Simulation summary

formula & space group & functional & result \\
\hline
Mo2PuKO8 & P-3m1, No. 164 & r2SCAN+U & site moments (Pu) 4.37 μB \\
BaCa3Ni & Pm-3m & r2SCAN & site moments (Ba) 0.15 μB; site moments (Ni) 0.36 μB \\
ZnFe2Cr & Cmmm, No. 65 & r2SCAN & site moments (Cr) -0.39 μB; site moments (Fe) 2.65 μB; site moments (Zn) -0.05 μB \\
VW4Cr5 & P4/mmm & r2SCAN & site moments (V) -1.09 μB \\
NpCaNa2Cl8 & P2/m, No. 10 & r2SCAN+U & site moments (Np) 2.87 μB \\
CrCoCuO4 & P4122, No. 91 & r2SCAN+U & site moments (Cu) -0.94 μB; site moments (Co) 2.42 μB; site moments (Cr) 2.39 μB \\
Sr2NiO3F & I4mm & r2SCAN+U & site moments (Ni) 1.14 μB \\
Al3CuIrCoHf3 & P-6, No. 174 & r2SCAN & site moments (Hf) -0.05 μB; site moments (Co) 0.89 μB; site moments (Ir) -0.07 μB \\